Calculated properties

crystal  symmetry  functional  direct absorption onset at α = 1 μm⁻¹ [eV]  calculated energy difference ΔE (absorption onset minus band gap) [eV]  direct absorption onset at α = 10 μm⁻¹ [eV]  direct absorption coefficient at 589 nm [per μm]  limiting efficiency of a 0.5-micrometre-thick solar cell based on the direct absorption spectrum [%]
K2CeInBr8  P2/m  r2SCAN+U shifted to the HSE06 gap  4.57  1.13  5.47  0.00  0.1
CsAgBi2O4  C2/m  r2SCAN+rVV10 shifted to the HSE06 gap  3.23  0.27  4.13  0.00  2.4
rhombohedral Cl3SnTl  R-3  r2SCAN+rVV10 shifted to the HSE06 gap  4.43  0.21  4.51  0.00  0.0
LiSr3OsO6  R-3c  r2SCAN shifted to the HSE06 gap  2.76  0.00  2.91  0.00  5.7
monoclinic AcRbS4Si  P21/m  r2SCAN+rVV10 shifted to the HSE06 gap  4.25  0.31  4.90  0.00  0.0
orthorhombic Cl5K2La  Pnma  r2SCAN+rVV10 shifted to the HSE06 gap  6.39  0.12  6.54  0.00  0.0
rhombohedral F6MnRe  R-3  r2SCAN+U shifted to the HSE06 gap  4.82  0.72  4.87  0.00  0.0
Li3AuO3  P42/mnm  r2SCAN shifted to the HSE06 gap  3.82  0.22  3.90  0.00  0.2
triclinic BrF3KSb  P-1  r2SCAN shifted to the HSE06 gap  4.87  0.17  4.99  0.00  0.0
triclinic Cs2H2S4Th  P-1  r2SCAN+rVV10 shifted to the HSE06 gap  3.75  0.24  4.41  0.00  0.4
rhombohedral Cl6GaScTl2  R-3  r2SCAN+rVV10 shifted to the HSE06 gap  3.83  0.26  3.94  0.00  0.3
triclinic CuLi2O12P4  P-1  r2SCAN shifted to the HSE06 gap  4.75  0.40  5.16  0.00  0.0
monoclinic O4SnTi  Cm  r2SCAN shifted to the HSE06 gap  4.38  0.71  4.84  0.00  0.0
CsPbRhF6  Imma  r2SCAN shifted to the HSE06 gap  3.23  0.30  6.37  0.00  2.4
triclinic C10H12F6FeN4O6S2  P-1  r2SCAN+rVV10 shifted to the HSE06 gap  5.99  2.15  6.03  0.00  0.0
monoclinic C14H18Br2N2O2  P21/c  r2SCAN+rVV10 shifted to the HSE06 gap  3.73  0.01  3.76  0.00  0.5